DFT results

Compound	Space group	System	Method	Remark	Result
Ti6GaC	R-3	-	PBEsol	-	density of electronic states g(E) within roughly 0.2 eV on either side of the Fermi level 1.026 states/eV per atom; Hill shear modulus 56.82 GPa; E_Hill 148.4 GPa; elastic tensor component C11 199.5 GPa; elastic tensor component C12 80.21 GPa; elastic tensor component C13 88.33 GPa
YPt2Ga	P63/mmc	(10-10) surface, 11.3 Å film	r2SCAN	-	density of electronic states g(E) within roughly 0.2 eV on either side of the Fermi level 0.464 states/eV per atom
V3PdCu	I4mm	(110) surface, 6.4 Å film	HSEsol	-	density of electronic states g(E) within roughly 0.2 eV on either side of the Fermi level 0.619 states/eV per atom
Y6MnAs2	P-62m, no. 189	-	PBEsol	-	density of electronic states g(E) within roughly 0.2 eV on either side of the Fermi level 0.903 states/eV per atom; spin polarization P close to the Fermi level -7.16 %; Hill shear modulus 30.49 GPa; E_Hill 78.58 GPa; elastic tensor component C11 98.84 GPa; elastic tensor component C12 61.97 GPa
LaRhAsF	P4/nmm, no. 129	(101) surface plane, 10.9 Å thick	PBEsol	-	density of electronic states g(E) within roughly 0.2 eV on either side of the Fermi level 0.365 states/eV per atom
PtAgCu2	I4/mmm, no. 139	(100) surface plane, 8.0 Å thick	r2SCAN	doubtful	density of electronic states g(E) within roughly 0.2 eV on either side of the Fermi level 0.356 states/eV per atom
ScPd4Au3	I4/mmm, no. 139	(100) surface plane, 10.2 Å thick	HSE06	-	density of electronic states g(E) within roughly 0.2 eV on either side of the Fermi level 0.206 states/eV per atom
LaIrGa3	I4mm, no. 107	(100) surface plane, 8.6 Å thick	BLYP	doubtful	density of electronic states g(E) within roughly 0.2 eV on either side of the Fermi level 0.546 states/eV per atom
YbMn2Ge2	I4/mmm, no. 139	(100) surface plane, 5.8 Å thick	r2SCAN	4f moments left out	density of electronic states g(E) within roughly 0.2 eV on either side of the Fermi level 0.515 states/eV per atom; spin polarization P close to the Fermi level -9.14 %; largest local magnetic moment (spin contribution) 3.464 μ_B
Mg5PdAg4	-	(101) slab, ~13 Å thick ({510} of the parent cubic lattice)	HSE06	-	density of electronic states g(E) within roughly 0.2 eV on either side of the Fermi level 0.273 states/eV per atom
Mn5ZnGa2	I4/mmm, no. 139	(100) surface plane, 5.6 Å thick	HSE12	-	density of electronic states g(E) within roughly 0.2 eV on either side of the Fermi level 0.269 states/eV per atom; spin polarization P close to the Fermi level -8.53 %; largest local magnetic moment (spin contribution) 4.088 μ_B
MgGa3	Pm-3m	(111) surface, 4.8 Å film	WC	doubtful: the k-mesh, or the interpolation on it, may be too coarse	density of electronic states g(E) within roughly 0.2 eV on either side of the Fermi level 0.412 states/eV per atom
V4W3Mn	P4/mmm, no. 123	(110) surface plane, 6.4 Å thick	r2SCAN+rVV10	-	density of electronic states g(E) within roughly 0.2 eV on either side of the Fermi level 1.078 states/eV per atom
Sr2IrCuO6	I4/m, no. 87	(100) surface plane, 8.0 Å thick	r2SCAN	not the ground state	density of electronic states g(E) within roughly 0.2 eV on either side of the Fermi level 0.235 states/eV per atom; spin polarization P close to the Fermi level -6.92 %; largest local magnetic moment (spin contribution) 1.228 μ_B
Cu5In	Cmmm, no. 65	-	vdW-DF-C09	-	density of electronic states g(E) within roughly 0.2 eV on either side of the Fermi level 0.309 states/eV per atom
V4NiGa	Cmmm, no. 65	-	MVS	-	density of electronic states g(E) within roughly 0.2 eV on either side of the Fermi level 0.660 states/eV per atom
Ca2YGa6	P6/mmm, no. 191	(10-10) surface plane, 12.7 Å thick	HSE06	doubtful	density of electronic states g(E) within roughly 0.2 eV on either side of the Fermi level 0.372 states/eV per atom
CaRuSn	-	(100) slab, roughly 9 angstroms thick, using the ordered phase's crystallographic axes, outermost calcium atoms replaced by strontium	EV93	-	density of electronic states g(E) within roughly 0.2 eV on either side of the Fermi level 0.741 states/eV per atom
CoCu3	C2/m, no. 12	(010) surface plane, 7.4 Å thick	WC	-	density of electronic states g(E) within roughly 0.2 eV on either side of the Fermi level 0.925 states/eV per atom; spin polarization P close to the Fermi level -61.27 %; largest local magnetic moment (spin contribution) 1.815 μ_B
NiAuIn2	P-3m1	(10-10) surface, 10.8 Å film	BEEF-vdW	-	density of electronic states g(E) within roughly 0.2 eV on either side of the Fermi level 0.501 states/eV per atom
Y3Ge2	P4/mbm, no. 127	(100) surface plane, 7.5 Å thick	HSE06	-	density of electronic states g(E) within roughly 0.2 eV on either side of the Fermi level 1.097 states/eV per atom
Pd2AuCu2	-	(001) slab, approximately 9 Å in thickness, {110}-oriented in the parent tetragonal frame, nickel in place of the outermost palladium	PBEsol	-	density of electronic states g(E) within roughly 0.2 eV on either side of the Fermi level 1.288 states/eV per atom; spin polarization P close to the Fermi level -52.01 %; largest local magnetic moment (spin contribution) 0.291 μ_B
ZrTaRu	-	(110) film, about 11 Å thick, with Fe for the outermost Ru	r2SCAN	-	density of electronic states g(E) within roughly 0.2 eV on either side of the Fermi level 0.801 states/eV per atom
tetragonal ZrAl3	-	(100) surface plane, 6.0 Å thick	PBEsol	-	density of electronic states g(E) within roughly 0.2 eV on either side of the Fermi level 0.705 states/eV per atom